Calculated properties

CaYPd4Si2P2 (P4mm), [110] axis strained by +3%, remaining dimensions unchanged by r2SCAN → calculated band gap 0.00 eV
tungsten mononitride (Pnma) by r2SCAN → electronic density of states near the Fermi level (within about 0.2 eV) 0.378 states/eV per atom, shear modulus (VRH average) 215.5 GPa, Hill-averaged Young's modulus 541.8 GPa, VRH Poisson's ratio 0.257, polycrystalline longitudinal sound velocity 6.407 km s⁻¹, isotropic aggregate VS 3.663 km s⁻¹ [observed: WN (phase not stated): Young's modulus = 390 GPa (single crystal)]